## a free-standing (-111) film of 6 cation layers cut from monoclinic (P21/c) ZrO2, bare, doped with 2 Gd for Zr and 1 O vacancy per 44 Å² cell, dopants in the middle layers
r2SCAN+rVV10 results
remark: not checked against measurements
average effective coordination number (ECN) of gadolinium atoms: 6.55
mean distance from Gd to its bonded neighbours: 2.298 Å
average Bader charge of Gd: 2.12 e
nearest-neighbor Gd–Gd distance: 3.61 Å
distance from the O vacancy to the nearest Gd atom: 1.93 Å
mean change of the bond vectors well away from the dopants: 0.07 Å